DFT results

When the etch step *NH + HCl(g) → Cl (on 1 Ga) + *NH-H (HCl splitting its H-Cl bond) on (NH2 + H)/GaN(10-10) (1 NH2 per top Ga site, 1 H per top N site) (0.99 nm² slab model) is calculated with r2SCAN+rVV10 (remark: the saddle covers only a later part of the step; charges from the smooth valence density), the Bader charge of the reacting Ga atom at the transition state is 1.57 e, the Bader charge of the reacting N atom at the transition state is -1.43 e, the Bader charge of the reacting Cl atom at the transition state is -0.72 e and the Bader charge of the reacting H atom at the transition state is 0.43 e.